Simulation summary

According to r2SCAN+U, GaCrIrO6 (P42nm) has an electron effective mass in the ab plane of 4.4 m₀ and a conduction-band effective mass along c of 4.8 m₀. According to r2SCAN+rVV10, K3CrPu2Te6 (C2/m) has an electron effective mass in a direction tilted 2 degrees from the a axis of 2.5 m₀, a m_e*[010] of 2.8 m₀ and a conduction-band effective mass at 2° from the normal to the (001) plane of 20 m₀. According to r2SCAN+rVV10, C₁₀H₁₀Br₂Cu₂N₂ (P-1) has an electron effective mass at 14° from [101] of 10 m₀, an electron effective mass at 15° from [10−1] of 15 m₀ and an electron effective mass at 18° from the normal to the ac plane of 32 m₀. At the r2SCAN+U level, Ca₃Mo₂Si₄O₁₄ (C2/c) shows an effective electron mass at 8° to the a* axis of 0.48 m₀, an electron m* at 8° relative to the c axis of 0.56 m₀ and a m_e*[010] of 0.57 m₀. At the r2SCAN+rVV10 level, LiGa(BO3)(OH)·H2O (Cc) shows an electron m* at 9° relative to the c axis of 0.54 m₀, a m_e*[010] of 0.57 m₀ and an effective electron mass at 9° to the a* axis of 0.58 m₀. According to r2SCAN+rVV10, Cs3TlBr4 (P2/c) has an electron m* at 16° relative to the c axis of 0.61 m₀, a m_e*[010] of 0.92 m₀ and an effective electron mass at 16° to the a* axis of 1.2 m₀. At the DFT (r2SCAN) level, Rb3Pb2PaO6 (P-3m1) shows an electron effective mass in the ab plane of 1.3 m₀ and a conduction-band effective mass along c of 7.5 m₀. According to r2SCAN+rVV10, BaAl₂Se₄ (I4/m) has an electron effective mass in the ab plane of 0.48 m₀ and a conduction-band effective mass along c of 0.51 m₀. At the DFT (r2SCAN) level, Ag₂CdSiSeS₃ (Cm) shows an electron effective mass in a direction tilted 2 degrees from the a axis of 0.19 m₀, a m_e*[010] of 0.20 m₀ and a conduction-band effective mass at 2° from the normal to the (001) plane of 0.24 m₀. At the DFT (r2SCAN) level, Na₃MnOS₃ (Cmc2₁) shows a m_e*[010] of 1.6 m₀, an effective electron mass in the a direction of 1.9 m₀ and a conduction-band effective mass along c of 2.4 m₀. According to r2SCAN+rVV10, Mg(SH)Cl (P63mc) has an electron effective mass in the ab plane of 0.45 m₀ and a conduction-band effective mass along c of 0.42 m₀. At the r2SCAN+U+rVV10 level, Li₂NiCl₅ (Cmcm) shows a conduction-band effective mass along c of 0.76 m₀, a m_e*[010] of 2.1 m₀ and an effective electron mass in the a direction of 11 m₀.